When CdSn$_2$ZnO$_4$ (Cmmm, #65) is calculated with SevenNet-0 (machine-learned potential), the volume is 15.0 Å³ per atom.

When Rb$_3$TcH$_6$ (Fm$\bar{3}$m, #225) is calculated with AM05, the bulk modulus is 22 GPa.

We ran PBEsol+DMFT on MnPt$_7$Si$_2$ (I4/mmm, #139) (uniaxial strain ∥ [001]: -3%) and found that its largest lasting moment of a d shell in the paramagnet is 4.030 μB and its largest instantaneous moment of a d shell is 4.124 μB.

We ran PBEsol on Hf$_4$Ir$_2$Co (R$\bar{3}$m, #166) and found that its formation energy is -0.67 eV per atom.